Task: estimate the r2SCAN+rVV10 result for In2Se5 (space group C2/c).
Answer: ΔHf -0.46 eV atom⁻¹

Q: What does r2SCAN+rVV10 give for ZrTiFeNiSb2 (space group R3m)?
A: The ΔHf is -0.64 eV atom⁻¹.

Q: What does r2SCAN+rVV10 give for Sn(SO4)F2 (space group P4/n)?
A: The ΔHf is -1.83 eV atom⁻¹.

Q: What does r2SCAN+rVV10 give for NaAlSe2 (space group C2/c)?
A: The ΔHf is -1.21 eV atom⁻¹.

Q: What does r2SCAN+rVV10 give for (H3O)2(NO2)(NO3)3 (space group P1)?
A: The ΔHf is -0.56 eV atom⁻¹.

Q: What does DFT (r2SCAN) give for Cu2NiSi (space group P4/nmm)?
A: The ΔHf is -0.19 eV atom⁻¹.

Q: What does hybrid DFT (HSE06) give for Mg3Ga3N5 (space group P2/m)?
A: The ΔHf is -0.62 eV atom⁻¹.

Task: estimate the rev-vdW-DF2 result for Ga5TiO9F (space group C2/m).
Answer: ΔHf -2.21 eV atom⁻¹

Q: What does DFT (r2SCAN) give for KHf2S4 (space group Pnma)?
A: The ΔHf is -1.76 eV atom⁻¹.

Task: estimate the DFT (r2SCAN) result for ZnSc3N2 (space group P63/mmc).
Answer: ΔHf -1.49 eV atom⁻¹

Q: What does DFT (r2SCAN) give for CsPt2Zn3 (space group Cmcm)?
A: The ΔHf is -0.44 eV atom⁻¹.

Task: estimate the r2SCAN+rVV10 result for CsSc5Hf2Se6S6 (space group C2/m).
Answer: ΔHf -1.95 eV atom⁻¹